First-principles data

Crystal; Space group; System; Functional; Remark; Result
Ge2 Te2 Ti1 Zr1; #99; -; r2SCAN+rVV10; -; volume 21.9 Å³/atom
NaTcCl₅ (sodium technetium chloride); #15; -; r2SCAN+rVV10; -; "energy above hull 48 meV/atom; cohesive energy 3.39 eV/atom; density 2.96 g/cm³"
(001)-oriented Na2 O1 Sb2 Ti2 surface; #139; top layer Na, then Sb; r²SCAN; -; outer atoms move out from slab middle (Na) -0.09 Å
4H-BaRuO₃; #194; neutral O vacancy (V_O), site 6h at 0.82 0.64 0.25, O-rich; r²SCAN; -; "unrelaxed formation energy 3.62 eV; change of net moment 0.0 μB"
cristobalite-like GeSe₂; #122; Se antisite on the Ge site (Se_Ge), in the growth that favours it most; r2SCAN+rVV10 with HSE06 band edges; -; formation energy with Fermi level in mid gap 1.49 eV
Sr₃Pd₂Sb₄ (strontium palladium antimonide); #12; (001) face, top layer Sb, then Sr; r2SCAN+rVV10; -; tensile surface stress averaged over directions 0.8 N/m
NiAu2F8; P21/c; (011) surface, ending in F over F, Au, F and F, from the bulk band edges; HSE; -; ionization energy 10.51 eV
(11-1)-oriented B2 Cu2 S3 Se1 surface; #5; top layer S, then Cu, from the bulk band edges; HSE; -; ionization energy 5.73 eV
CaSc₂O₄ (calcium scandium oxide); #63; Cl atom occupying an O lattice site (Cl_O), site 4c at 0 0.45 0.25, in the growth that favours it most; r2SCAN with HSE06 band edges; further charges may be stable; formation energy with Fermi level in mid gap 0.17 eV
berlinite-type BPO₄; -; neutral B vacancy (V_B), B-rich; r²SCAN; -; defect formation energy 12.19 eV
MnPd₂As (manganese palladium arsenide); #225; (100) face, top layer half a layer of MnAs, then 2 Pd; r²SCAN; -; moment within spheres of topmost atoms (Mn) 4.19 μB
In4As3P; Pmm2; (001) surface, ending in half a plane of In over AsP and, on the other side, ending in half a plane of In over 2 As; r2SCAN+rVV10; -; "mean surface energy 0.92 J/m²; mean tensile surface stress averaged over directions 0.3 N/m"
eulytine-type Bi₄Ge₃O₁₂; -; O vacancy (V_O); r2SCAN with HSE06 band edges; further charges may be stable; "zero phonon line (electron capture at charge +2) 2.67 eV; relaxation energy (electron capture at charge +2) 1.81 eV; mean phonon energy (electron capture at charge +2) 17 meV; lower bound on the Huang Rhys factor (electron capture at charge +2) 103.6; classical barrier to nonradiative capture (electron capture at charge +2) 0.10 eV; emission peak if radiative (electron capture at charge +2) 0.86 eV"
Ni4FeS4; I-42m; (112) surface, ending in 4 Ni over 4 S; r²SCAN; -; work function 5.18 eV
MnPt₃Se₈ (manganese platinum selenide); #166; (0001) face, top layer 4 Se, then MnPt₃, from the bulk band edges; HSE; -; electron affinity 5.26 eV
Zn₃BeTe₄ (zinc beryllium telluride); #121; Te interstitial (Teᵢ), in the growth that favours it most; r2SCAN+rVV10 with HSE06 band edges; further charges may be stable; formation energy with Fermi level in mid gap 2.85 eV
chalcopyrite CdSnAs2; I-42d; Cd vacancy, in the growth that favours it most; r2SCAN+rVV10 with HSE06 band edges; -; "formation energy with Fermi level at valence band top (charge +2) 2.12 eV; formation energy with Fermi level at valence band top (charge 0) 1.97 eV; formation energy with Fermi level at valence band top (charge -1) 1.99 eV; formation energy with Fermi level at valence band top (charge -2) 2.08 eV"
monoclinic ZrO2; P21/c; C on O's site next to Sr on Zr's site; PBE0; -; "transition level above valence band (+2/0) 3.64 eV; transition level above valence band (0/-1) 3.66 eV; transition level above valence band (-1/-2) 3.95 eV; transition level above valence band (-2/-4) 4.27 eV"
Cr3PdN; P-4m2; (001) surface, ending in Cr over N and, on the other side, ending in CrPd over Cr; r²SCAN; -; "mean surface energy 1.75 J/m²; mean tensile surface stress averaged over directions 1.4 N/m"
zinc-blende InP; F-43m; O on P's site next to Sn on In's site; HSE; -; "binding energy (positive if they attract) (O_P(+1) + Sn_In(+1) → O_P–Sn_In(+2)) -0.45 eV; binding energy (positive if they attract) (O_P(0) + Sn_In(+1) + e⁻ → O_P–Sn_In(0)) 1.05 eV"
Ge1 Ir2 Se5; #10; -; r2SCAN+rVV10; -; "exfoliation energy 19.2 meV/Å²; exfoliation energy 34 meV/atom; layer ionisation energy 6.25 eV"
Ag1 B1 Se2; #4; -; r2SCAN+rVV10; -; "exfoliation energy 18.2 meV/Å²; exfoliation energy 71 meV/atom; layer ionisation energy 5.76 eV; layer electron affinity 4.10 eV"
YAlS₃ (yttrium aluminum sulfide); #62; (100) face, top layer 2 S, then Y; r²SCAN; -; tensile surface stress averaged over directions 0.8 N/m
(0001)-oriented D019 WIr₃ surface; -; top layer WIr₃, then WIr₃; r²SCAN; -; "outer atoms move out from slab middle (W) -0.11 Å; outer atoms move out from slab middle (Ir) -0.04 Å"
NiCu intermetallic; #59; (012) face, top layer NiCu, then NiCu; r²SCAN; -; tensile surface stress averaged over directions 2.0 N/m
(10-1)-oriented Cs1 La1 O8 S2 surface; #14; top layer half a layer of O, then half a layer of O, half a layer of O, S, half a layer of O, CsLaO, S, O, O, O, O, O, O, S, CsLaO and 2 O, from the bulk band edges; HSE; -; electron affinity 0.95 eV
L12 Cu3Ag; Pm-3m; neutral Ag vacancy, Ag-rich; r²SCAN; -; defect formation energy 1.12 eV
4H-SiC; P63mc; O on C's site next to a vacancy of C; r²SCAN; -; "lowest energy found relative to the nearest pair (charge +2, 4.35 Å apart) 1.19 eV; lowest energy found relative to the nearest pair (charge +2, 4.36 Å apart) 1.20 eV"
HfZrO₄ (hafnium zirconium oxide); #7; Ti atom occupying a Hf lattice site neighboring an interstitial H atom (Ti_Hf–Hᵢ), an ordered alloy; HSE; -; "transition level above valence band (+2/+1) 0.53 eV; transition level below conduction band (+2/+1) 5.05 eV; transition level above valence band (+1/0) 3.35 eV; transition level below conduction band (+1/0) 2.24 eV; transition level above valence band (0/-2) 4.25 eV; transition level below conduction band (0/-2) 1.33 eV"
Cs₃ZnH₅ (cesium zinc hydride); #140; Cu atom occupying a Zn lattice site (Cu_Zn); r2SCAN with HSE06 band edges; -; "transition level above valence band (+1/0) 1.38 eV; transition level below conduction band (+1/0) 2.32 eV; transition level above valence band (0/-1) 1.46 eV; transition level below conduction band (0/-1) 2.24 eV"
La3WO6(BO3); P63; -; r²SCAN; -; calculated least direct gap with spin-orbit coupling 3.76 eV
CdZn2S3; Cc; interstitial H, in the growth that favours it most; r2SCAN with HSE06 band edges; -; formation energy with Fermi level in mid gap 1.72 eV